- CaLaPt4In2 (P-6m2), Fe substituting for Pt (next to 3 Ca, 3 In, 1 La and 4 Pt), 1 in 16: HSE12s (remark: doubtful) net spin moment of the cell 3.553 μB
- (110) La4AgIn surface (#123), d_slab = 8.3 Å: GGA-PBEsol work function 3.20 eV
- α-Zn3V2O8, substitutional P impurity at the Zn site (site 1 of 2), 1 out of 6: N12 substitution energy 2.32 eV
- Li2BaSiSSe3 (Cm): r²SCAN mean electron effective mass 0.41 m_e
- (001) AgPbAsS3 surface (#14), d_slab = 10.9 Å: HSE electron affinity 3.53 eV
- NbW3C4 (#42): r²SCAN mean distance from Nb to its 6 nearest neighbours 2.241 Å
- Mg2RhAl3 (#194), neutral antisite Mg on the Rh sublattice, 36-atom cell, chemical potentials of the pure elements: HSE (remark: doubtful: it includes the strain energy of another functional's geometry) formation energy 3.31 eV
- Pd6Au2Ag (#12): r2SCAN+SOC density of states within about 0.2 eV of the Fermi level 1.044 states/eV per atom
- Mg5Zr4, film with its surfaces parallel to the (101) planes, approximately 8 Å in thickness, {103}-oriented with respect to the parent tetragonal axes: vdW-DF3-opt1 density of states within about 0.2 eV of the Fermi level 1.132 states/eV per atom
- Bi2Te3, free-standing 2D crystal: GGA-PBEsol electron affinity 4.21 eV
- CaYPd4Al2 (#187): SevenNet-0 (machine-learned potential) lowest optical phonon at the zone centre (negative if imaginary) 59.34 cm⁻¹
- Li3SbNi2O6 (C2/m): r2SCAN+rVV10 formation energy -1.81 eV/atom
- Hf8Sb3As (Amm2): GGA-PBEsol formation energy -0.55 eV/atom
- (10-10) TiTa6Nb2 surface (#164), d_slab = 8.0 Å: HSE theoretical band gap 0.00 eV
- CuCoS2, film with its surfaces parallel to the (11-20) planes, thickness ≈ 12 Å, indices referred to the ordered cell: r²SCAN ionization energy 5.59 eV
- Na6TeSeH2 (#225): MACE-MPA-0 (machine-learned potential) volume 20.2 Å³/atom
- Nb2W2S7Te (P1): DFT-LDA density of states within about 0.4 eV of the Fermi level 0.490 states/eV per atom
- SrAgCrTe3 (#11): PET-OMat-S (machine-learned potential) formation energy -0.64 eV/atom
- SrPtAs (P-6m2), (11-20) surface, 6.4 Å film: r2SCAN+SOC work function 3.63 eV
- (110) CoB surface (#62), d_slab = 3.9 Å: PBEsol+SOC work function 5.32 eV
- K2BaMnV2O8 (P-3m1): HSE theoretical widest gap near the Fermi level 3.921 eV, theoretical gap between filled and empty levels 3.921 eV, largest spin moment on one atom 4.216 μB
- ordered In0.25Al0.75P0.5Sb0.25As0.25 (#8): GGA-PBEsol mean electron effective mass 0.14 m_e
- Ca2Pt3NiSi4 (P-4m2), neutral Si vacancy (site 2 of 3), 30-atom cell, from the pure elements: r²SCAN formation energy 1.26 eV
- TaNb4Si3 (#15): r²SCAN lattice constant a 11.24 Å, lattice constant b 10.02 Å, lattice constant c 5.093 Å